We ran r²SCAN shifted to the HSE06 gap on monoclinic potassium indium diphosphate (P2<sub>1</sub>/c) and found that its E<sub>onset</sub> (direct absorption, α = 1/μm) is 6.93 eV, its calculated absorption onset relative to the band gap is 0.92 eV, its E<sub>onset</sub> (direct absorption, α = 10/μm) is 7.67 eV, its direct absorption coefficient at 589 nm is 0.00 per μm and its ideal PCE at 0.5 μm absorber thickness (direct transitions only) is 0.0 %.
We ran r²SCAN+rVV10 shifted to the HSE06 gap on tetragonal Cs<sub>2</sub>EuAt<sub>4</sub> (I4/mmm) and found that its E<sub>onset</sub> (direct absorption, α = 1/μm) is 3.25 eV, its calculated absorption onset relative to the band gap is 0.25 eV, its E<sub>onset</sub> (direct absorption, α = 10/μm) is 3.92 eV, its direct absorption coefficient at 589 nm is 0.00 per μm and its ideal PCE at 0.5 μm absorber thickness (direct transitions only) is 2.6 %.
We ran r²SCAN+U shifted to the HSE06 gap on tetragonal BaYCuFeO<sub>5</sub> (P4mm) and found that its E<sub>onset</sub> (direct absorption, α = 1/μm) is 3.32 eV, its calculated absorption onset relative to the band gap is 0.60 eV, its E<sub>onset</sub> (direct absorption, α = 10/μm) is 3.35 eV, its direct absorption coefficient at 589 nm is 0.00 per μm and its ideal PCE at 0.5 μm absorber thickness (direct transitions only) is 1.7 %.
We ran r²SCAN+U shifted to the HSE06 gap on V2OF5 (Pc) and found that its E<sub>onset</sub> (direct absorption, α = 1/μm) is 2.85 eV, its calculated absorption onset relative to the band gap is 0.19 eV, its E<sub>onset</sub> (direct absorption, α = 10/μm) is 3.10 eV, its direct absorption coefficient at 589 nm is 0.00 per μm and its ideal PCE at 0.5 μm absorber thickness (direct transitions only) is 5.8 %.